First-principles data

crystal	space group	theory	compression modulus [GPa]
LaRhC2	P41	r2SCAN	150
NiRh3Sr2	R-3m	r2SCAN	106
YIr2Al9	I41/amd	r2SCAN	127
CaSr5	Cmmm	r2SCAN	12
SSi3Te3Y8	R-3m	r²SCAN+rVV10	65
CrRh4Zn3	P4/mmm	r2SCAN	200
EuGe2Rh2	I4/mmm	r2SCAN	107
Al3NZr3	Fd-3m	r2SCAN	144
MnPdTe4	C2/m	r²SCAN+rVV10	48
GaIn6Sn	P-1	r2SCAN	43
F12MnTa2	P-1	r²SCAN+U+rVV10	22
Zr2Ni4GaSb	P-3m1	r2SCAN	162
Sc6RuBi2	P-62m	r2SCAN	74
Y5Ir2Pb	I4/mcm	r2SCAN	64
Au3Pd2Sn8	P2/m	r2SCAN	77
BaEuMgSb2	Cmc21	r²SCAN+rVV10	36